Calculated properties

CoTeI (No. 59) (3 GPa) was studied in r2SCAN+rVV10, where its d$_{max}$ from Co to its first coordination shell equals 2.564 Å and its relative volume variation equals -8.649 %.
Within r2SCAN, Na$_{2}$LaInTe$_{4}$ (No. 10) (remark: without LO-TO splitting) is found to have a highest-frequency Γ mode without LO–TO splitting of 165 1/cm.
Within PET-OMat-S (machine-learned potential), Ba$_{2}$Ni$_{3}$ (No. 164) (remark: without LO-TO splitting) is found to have a highest-frequency Γ mode without LO–TO splitting of 235 1/cm.
MgCdSSe (P3m1) (at 2 GPa) was studied in r2SCAN, where its relative volume variation equals -3.350 %.
Na$_{4}$AgCl$_{5}$ (No. 166) was studied in r2SCAN+D3(BJ)-ATM (remark: without LO-TO splitting), where its highest-frequency Γ mode without LO–TO splitting equals 259 1/cm.
Within HISS, SrCa$_{5}$O$_{6}$ (No. 12) ((001)-plane biaxial strain: -0.5%) is found to have a theoretical E$_{g}$^dir of 6.339 eV.
Within r2SCAN, TiTaMnIr (No. 216) is found to have an average DOS within approximately ±0.2 eV of the Fermi level of 0.760 states/eV per atom, a ⟨v$_{F}$⟩ of 3.429 10⁵ m/s, a spin polarization near the Fermi level of 48.76 % and a largest atomic spin magnetic moment of 1.535 μB.
Within BEEF-vdW, CuAl (No. 221) ((001)-plane biaxial strain: +2.4%) (remark: doubtful) is found to have a strain energy of -8.912 meV atom⁻¹.